First-principles data

MnCuAl2 (space group #123) / r2SCAN / spectral position of the reflectivity minimum 550 nm / reflectance at the dip minimum 56 %
Na2LiTiCl6 (space group #1) / r²SCAN+U / V/N 22.5 Å³/atom
Ni9InSn2 (space group #123) / r2SCAN / shear modulus 84.4 GPa / Young's modulus (Y) 219 GPa / negative ratio of transverse to axial strain 0.30 / density ρ 9.68 g/cm³ / bulk modulus (K) 181 GPa / universal anisotropy index (5G_V/G_R + K_V/K_R − 6) 0.45
LaMgPd4Ga2 (space group #166) / r2SCAN / ρλ figure of merit along the worst transport axis 22.9 ×10⁻¹⁶ Ω m²
NaIn4I5 (space group #87) / r²SCAN+rVV10 / ΔE_hull 55 meV atom⁻¹ / E_coh per atom 2.56 eV atom⁻¹ / density ρ 4.73 g/cm³ / formation energy with SOC -0.641 eV atom⁻¹
ThCoSb (space group #216) / r2SCAN / energy spacing of the two uppermost valence bands 0.00 eV
Cu3Au2Ga (space group #65) / r2SCAN / number of 3d electrons per copper atom in filled states 9.8 / E_F-referenced center of mass of the occupied Cu 3d partial DOS -2.99 eV / number of 5d electrons per gold atom in filled states 9.7 / E_F-referenced center of mass of the occupied Au 5d partial DOS -4.91 eV / number of 4s electrons per gallium atom in filled states 1.3 / E_F-referenced center of mass of the occupied Ga 4s partial DOS -6.99 eV
Li2HfN2 (space group #164) / r2SCAN / ratio of bulk modulus to shear modulus 1.13 / longitudinal sound velocity v_L 6.55 km/s / sound velocity v_T (shear mode) 4.17 km/s / Debye sound velocity v_D 4.59 km/s / Debye characteristic temperature 636 K / κ_min 1.8 W m⁻¹ K⁻¹
V12AuSi3 (space group #47) / r2SCAN / single-crystal elastic constant C44 76.7 GPa / single-crystal elastic constant C55 93.4 GPa / single-crystal elastic constant C66 87.2 GPa
Sc39N34 (space group #164) / r2SCAN / density ρ 4.12 g/cm³
HfGa2Al8 (space group #71) / r2SCAN / number of 3p electrons per aluminum atom in filled states 2.0 / E_F-referenced center of mass of the occupied Al 3p partial DOS -4.04 eV
Na4SrBr6 (space group #63) / r²SCAN+rVV10 / minimum sodium–bromine bond distance d_min 2.88 Å / minimum strontium–bromine bond distance d_min 3.04 Å
HfTa4Ru5 (space group #123), 99Ru Mössbauer spectrum / r2SCAN / ⟨δ⟩ relative to Ru metal 0.00 mm/s
Mg3Rh2Pd (space group #65) / r2SCAN / ⟨V_Bader⟩(Mg) 5.2 Å3 / ⟨V_Bader⟩(Rh) 25.1 Å3 / ⟨V_Bader⟩(Pd) 24.0 Å3
Ni3Pd12Zn (space group #123) / r2SCAN / N(E_F) 1.20 per eV per atom
Sc6Ni5Sn (space group Cmmm) / r2SCAN / spectral position of the reflectivity minimum 690 nm / reflectance at the dip minimum 34 %
Cs4Mg3Cl10 (space group #139) / HSE06 / calculated lowest direct bandgap 6.08 eV / calculated fundamental gap including spin–orbit effects 5.83 eV
Sr2AgBi (space group #225) / r²SCAN+rVV10 / ΔE_f -0.72 eV atom⁻¹
Y3IrPd2In3 (space group #189) / r2SCAN / number of 4d electrons per yttrium atom in filled states 2.0 / E_F-referenced center of mass of the occupied Y 4d partial DOS -2.33 eV / number of 5d electrons per iridium atom in filled states 8.1 / E_F-referenced center of mass of the occupied Ir 5d partial DOS -2.36 eV / number of 4d electrons per palladium atom in filled states 9.3 / E_F-referenced center of mass of the occupied Pd 4d partial DOS -3.37 eV
FrTlBr2 (space group #166) / r²SCAN+rVV10 / ⟨V_Bader⟩(Fr) 45.1 Å3 / ⟨V_Bader⟩(Tl) 34.4 Å3 / ⟨V_Bader⟩(Br) 43.6 Å3
Ca2La2Rh3 (space group #166) / r2SCAN / bulk elastic modulus 60 GPa
chalcopyrite InGaSb2 / r²SCAN+rVV10 shifted to the HSE06 gap / long-wavelength refractive index 3.76 / optical permittivity ε_opt 14.2 / n at 589 nm 5.12 / double refraction at long wavelengths 0.011 / 589 nm birefringence 0.247 / direct-transition absorption onset at α = 1 × 10⁴ cm⁻¹ 0.67 eV [experiment: Ga0.5In0.5Sb (alloy, F-43m): electronic permittivity = 14.9 (polycrystal, 300 K, infrared reflectivity)]
FrCrMo2O8 (space group P-3m1) / r²SCAN+U / absolute value of the spin moment μ_S at the Cr site (SOC included) 2.37 μB
C8H4MnO4 (space group #13) / r²SCAN+rVV10 / ΔE_hull 187 meV atom⁻¹ / E_coh per atom 5.63 eV atom⁻¹ / density ρ 2.11 g/cm³